DFT results

Compound & Space group & System & Theory & Calculated occupied-unoccupied gap [eV] \\
\hline
GeSi$_7$ & #38 & V$_{Si}$[0] defect (site 3 of 5), supercell size: 32 atoms & DFT (LDA) & 0.000 \\
GaIn$_3$P$_4$ & #38 & Se$_{P}$ defect (next to 2 Ga and 2 In), Se doping level: 25% & DFT (PBE) & 0.000 \\
SnGe$_2$Si$_7$ & #8 & V$_{Si}$[0] defect (site 7 of 7), supercell size: 30 atoms & DFT (PBEsol) & 0.000 \\
Mo$_4$S$_3$Te$_5$ & #8 & As$_{S}$ defect (site 3 of 3), As doping level: 8.33% & DFT (LDA) & 0.000 \\
SiGe7 & Cmm2 & neutral H interstitial, under -1% of biaxial strain in the (110) plane, 32-atom cell & DFT (PBE) & 0.000 \\
SnPbSSe & #25 & P$_{S}$ defect, P doping level: 25% & DFT (PBEsol) & 0.000 \\
GeSi$_5$ & #156 & V$_{Ge}$[0] defect, supercell size: 24 atoms & SCAN & 0.000 \\
Ge3Sn & P-3m1 & In substituting for Sn, 1 in 8 & DFT (PBEsol) & 0.000 \\